Computed values

CsKTe (#216), lattice parameters set to CsKSe values | GGA-PBEsol | avg. NN distance rNN 3.473 Å | mean distance between the tellurium site and the 8 closest atoms 3.473 Å
ordered Ta0.5Nb0.5VO5 (#6), (100) biaxial strain, ε∥ = +2.4%, ε⊥ = 0 | r²SCAN | avg. NN distance rNN 1.783 Å | longest center-to-vertex distance in the V coordination polyhedron 2.149 Å
ordered PbTe0.5S0.5 (#166), (0001) biaxial strain, ε∥ = +3%, ε⊥ = 0 | GGA-PBE | avg. NN distance rNN 3.154 Å | shortest S–X distance (X in the first shell) 3.102 Å | longest center-to-vertex distance in the S coordination polyhedron 3.102 Å
ordered Ga0.5In0.5As0.5Sb0.5 (#25), ε = +2% along [010], all other strain components zero | GGA-PBE | avg. NN distance rNN 2.644 Å | shortest Ga–X distance (X in the first shell) 2.578 Å | longest center-to-vertex distance in the Ga coordination polyhedron 2.708 Å
Na2BiSbO6 (#146), (0001) biaxial strain, ε∥ = +2%, ε⊥ = 0 | GGA-PBE | avg. NN distance rNN 2.130 Å | shortest Bi–X distance (X in the first shell) 2.157 Å | longest center-to-vertex distance in the Bi coordination polyhedron 2.187 Å
ordered Mg0.25Zn0.75O (#156), (0001) biaxial strain, ε∥ = -3.6%, ε⊥ = 0 | GGA-PBEsol | avg. NN distance rNN 1.925 Å | shortest O–X distance (X in the first shell) 1.910 Å | longest center-to-vertex distance in the O coordination polyhedron 1.936 Å
HfGeO4 (#65), sheared by +5.4% between the [001] and [100] axes | GGA-PBEsol | avg. NN distance rNN 1.941 Å | shortest O–X distance (X in the first shell) 1.900 Å | longest center-to-vertex distance in the O coordination polyhedron 2.100 Å
W3Ge2Si4 (C2/m), +1.5% shear strain between [001] and [010] | GGA-PBEsol | avg. NN distance rNN 2.597 Å | shortest Si–X distance (X in the first shell) 2.582 Å | longest center-to-vertex distance in the Si coordination polyhedron 2.686 Å